Simulation summary

Crystal, Space group, System, Method, Remark, Result
NbO(AsO₄), Pnma, -, r2SCAN, -, mean atomic volume 16 Å3/atom
AuCrSe₂, R3m, -, HSE06, -, calculated smallest direct gap 1.53 eV; calculated electronic band gap Eg with SOC included 0.77 eV
TaCo₃Ga₂, P-3m1, -, PBEsol, -, maximum atomic magnetic moment μ_max 0.75 μ_B; Js 0.31 T; magnitude of the spin polarisation of the Fermi-level density of states 56 %; ferromagnetic stabilization energy relative to the lowest competing magnetic order 11 meV per magnetic atom
ZnO, P6₃mc, "temperature: 300, grain: 20", "Boltzmann equation in PET-MAD, on a structure that the potential relaxed and DFT didn't", -, mean phonon thermal conductivity κph at 300 K and 20 nm grain size from the Boltzmann transport equation with a machine-learned interatomic potential 11.52 W/(m K)
BaSrZnP₂, Cmc2₁, "temperature: 900, bands: hse06, doping: 19", "Boltzmann transport at a constant relaxation time (r2SCAN's bands fitted to HSE06's, with spin-orbit coupling)", -, "thermoelectric power from the band structure alone for 10¹⁹ holes/cm³ at 900 K 460 μV/K; hole conductivity effective mass at 900 K and a carrier concentration of 10¹⁹ cm⁻³ 0.78 mₑ; hole Fermi-surface complexity factor (carrier density 10¹⁹ cm⁻³, T = 900 K) 1.9; p-type PF_max (900 K, τ = 10 fs) 39.6 μW/(cm K²); best-axis power factor S²σ at optimal hole doping at 900 K for a relaxation time of 10 fs 56.1 μW/(cm K²); p-type power factor anisotropy at 900 K (best-axis peak over worst-axis value at the same doping) 2.6"
BaSrHfNbO6, F-43m, (100) surface, r2SCAN, -, specific surface energy 1.2 J m-2
Mn₇C₃, Pnma, -, "r2SCAN, for the best-conducting or the mean polarisation", above a zero of ε1 at 0.20 eV that is too damped to count, lowest plasmon energy ħω_p (highest-conductivity or averaged polarization) 22.94 eV
Bi2O2(C4O4), C2/m, -, rev-vdW-DF2, -, ΔHf -0.9 eV atom⁻¹
Bi₂CoMnO₆, C2/c, -, r2SCAN+U, -, calculated E_gap 1.3 eV
ordered InAs₀.₈₇₅P₀.₁₂₅, F-43m, -, r2SCAN+rVV10, -, "max. principal κL (300 K, BTE, r2SCAN) 26.64 W/(m K)"
InGa2Te3, C2/m, -, G₀W₀@r2SCAN, -, G0W0 onset of fast impact ionisation for electrons 4.65 eV; calculated G0W0 band gap used for the impact ionization rates 1.80 eV; fast impact ionisation onset E_onset for holes (G₀W₀) 4.1 eV; G_0W_0 lifetime τe at E − E_CBM = 15 eV 0.49 fs
Sc3Ge4, Cmcm, -, PBEsol, -, calculated E_gap 0.0 eV